Relaxed structures from a DFT study of the ligand transfer F* + TiCl4 → Cl* + TiFCl3, which hands Cl to a top In atom (originally bonded to 6 F; already with 1 Cl in place of as many F) on InF3(01-12)

They can include metastable forms and reference structures, such as a clean host or a free molecule. Learned potentials proposed many of the starting structures, and made any amorphous part.

A slab (Cl5F71In24Ti), relaxed in r2SCAN+rVV10 with the first 24 atoms held:
101
Lattice="11.4597 0 0 5.7299 10.2496 0 0 0 27.5" pbc="T T F"
F 4.925 1.24 6.003
F 10.655 1.24 6.003
F 7.801 6.435 6
F 13.531 6.436 6
F 10.554 8.828 6.565
F 16.284 8.828 6.565
F 7.689 9.105 6.56
F 13.419 9.105 6.56
F 5.389 3.709 6.727
F 11.118 3.709 6.727
F 2.524 3.971 6.723
F 8.254 3.971 6.723
In 0.406 0.037 7.272
In 6.136 0.037 7.272
F 1.966 1.437 7.312
F 7.696 1.437 7.312
In 3.796 2.465 7.317
In 9.526 2.465 7.317
In 6.662 5.218 7.319
In 12.392 5.218 7.319
F 4.825 6.239 7.313
F 10.555 6.239 7.314
In 9 7.645 7.278
In 14.73 7.645 7.277
F 4.709 0.984 8.476
F 10.468 1.005 8.482
F 7.574 6.699 8.476
F 13.321 6.685 8.473
F 9.627 8.389 9.114
F 6.779 9.576 9.117
F 12.494 9.553 9.112
F 3.763 3.405 9.165
F 9.435 3.363 9.191
F 6.59 4.304 9.189
F 12.34 4.326 9.205
F 15.334 8.327 9.161
F 8.73 0.902 10.531
F 11.584 6.767 10.508
F 3.001 0.896 10.564
F 5.977 1.786 10.598
F 5.811 6.75 10.566
F 11.691 1.784 10.695
F 8.794 5.929 10.656
F 14.524 5.93 10.748
In 4.116 2.577 11.036
In 1.217 0.007 11.091
In 6.948 0.017 11.067
In 9.814 2.572 11.089
In 6.946 5.105 11.079
In 12.659 5.099 11.139
In 9.817 7.68 11.071
In 15.521 7.68 11.174
F 7.968 8.502 11.518
F 10.87 9.403 11.546
F 16.581 9.413 11.511
F 2.334 3.43 11.616
F 10.818 4.288 11.628
F 13.684 8.541 11.602
F 8.035 3.457 11.707
F 5.18 4.215 11.726
F 4.342 1.756 12.945
F 7.159 0.831 12.975
F 10.005 1.819 13.022
F 7.153 5.869 13.006
F 10.227 6.982 12.977
F 1.323 0.563 13.098
F 12.856 5.86 13.055
F 4.473 7.108 13.145
F 12.226 3.404 13.793
F 9.22 9.372 13.831
F 15.067 9.522 13.848
F 6.453 3.431 14.276
F 3.389 4.135 14.49
F 9.368 4.219 14.509
F 12.103 8.831 14.534
In 7.713 0.161 14.846
In 4.662 2.531 14.807
In 10.643 2.575 14.842
In 10.3 7.885 14.845
In 7.523 5.099 14.863
F 6.275 8.545 14.887
In 12.981 5 14.972
In 7.642 10.122 14.97
F 8.505 6.868 15.147
In 15.748 7.955 15.065
F 14.122 6.738 15.217
F 5.95 1.061 15.54
F 2.918 1.636 15.451
F 5.419 5.722 15.516
F 11.657 0.906 15.599
F 8.866 1.745 15.566
F 11.415 6.311 15.553
F 11.707 3.759 16.196
F 14.421 9.231 16.239
F 5.003 3.42 16.724
Cl 9.187 9.175 16.756
Cl 7.493 4.83 17.296
Ti 5.001 5.181 17.415
Cl 14.175 4.961 17.481
Cl 4.973 7.524 17.559
Cl 5.267 4.891 19.559

A slab (Cl5F71In24Ti), relaxed in r2SCAN+rVV10 with the first 24 atoms held:
101
Lattice="11.4597 0 0 5.7299 10.2496 0 0 0 27.5" pbc="T T F"
F 4.925 1.24 6.003
F 10.655 1.24 6.003
F 7.801 6.435 6
F 13.531 6.436 6
F 10.554 8.828 6.565
F 16.284 8.828 6.565
F 7.689 9.105 6.56
F 13.419 9.105 6.56
F 5.389 3.709 6.727
F 11.118 3.709 6.727
F 2.524 3.971 6.723
F 8.254 3.971 6.723
In 0.406 0.037 7.272
In 6.136 0.037 7.272
F 1.966 1.437 7.312
F 7.696 1.437 7.312
In 3.796 2.465 7.317
In 9.526 2.465 7.317
In 6.662 5.218 7.319
In 12.392 5.218 7.319
F 4.825 6.239 7.313
F 10.555 6.239 7.314
In 9 7.645 7.278
In 14.73 7.645 7.277
F 4.709 0.983 8.476
F 10.468 1.005 8.482
F 7.574 6.699 8.476
F 13.321 6.686 8.473
F 9.627 8.388 9.114
F 6.778 9.576 9.116
F 12.494 9.553 9.112
F 3.763 3.406 9.165
F 9.436 3.363 9.191
F 6.59 4.303 9.189
F 12.34 4.326 9.206
F 15.334 8.327 9.161
F 8.73 0.902 10.531
F 11.584 6.767 10.508
F 3 0.896 10.564
F 5.977 1.786 10.598
F 5.811 6.75 10.565
F 11.691 1.784 10.695
F 8.794 5.93 10.656
F 14.524 5.93 10.748
In 4.116 2.578 11.036
In 1.217 0.007 11.091
In 6.947 0.017 11.067
In 9.814 2.572 11.089
In 6.946 5.105 11.079
In 12.659 5.099 11.14
In 9.816 7.68 11.071
In 15.521 7.68 11.174
F 7.968 8.503 11.517
F 10.871 9.403 11.547
F 16.58 9.414 11.511
F 2.334 3.43 11.616
F 10.818 4.288 11.628
F 13.684 8.541 11.602
F 8.034 3.457 11.707
F 5.18 4.215 11.726
F 4.343 1.756 12.945
F 7.16 0.831 12.975
F 10.006 1.819 13.022
F 7.153 5.869 13.006
F 10.226 6.982 12.977
F 1.323 0.563 13.097
F 12.856 5.86 13.055
F 4.474 7.107 13.145
F 12.226 3.405 13.793
F 9.219 9.372 13.83
F 15.067 9.522 13.848
F 6.453 3.432 14.276
F 3.389 4.135 14.49
F 9.367 4.219 14.509
F 12.103 8.831 14.533
In 7.714 0.161 14.846
In 4.663 2.531 14.807
In 10.642 2.575 14.842
In 10.3 7.886 14.845
In 7.523 5.1 14.863
F 6.275 8.545 14.888
In 12.981 5 14.972
In 7.642 10.123 14.97
F 8.505 6.868 15.147
In 15.748 7.955 15.066
F 14.121 6.738 15.217
F 5.951 1.061 15.54
F 2.918 1.637 15.451
F 5.418 5.723 15.516
F 11.657 0.907 15.598
F 8.866 1.744 15.566
F 11.416 6.312 15.554
F 11.706 3.76 16.196
F 14.422 9.231 16.239
F 5.004 3.42 16.723
Cl 9.188 9.176 16.756
Cl 7.492 4.831 17.296
Ti 5.001 5.181 17.415
Cl 14.174 4.962 17.48
Cl 4.973 7.523 17.56
Cl 5.265 4.889 19.558
